DFT results

| compound | system | theory | remark | shortest nonbonded H···O distance between adsorbate H and surface O [Å] | largest change in carbon-hydrogen bond length on adsorption [Å] |
|---|---|---|---|---|---|
| CH4 adsorbed on GaAs(110), with one OH on each top Ga and one H on each top As | coverage 0.74 per nm², intact | r2SCAN+rVV10 | the surface is metastable, as it has a lower form | 2.58 | 0.003 |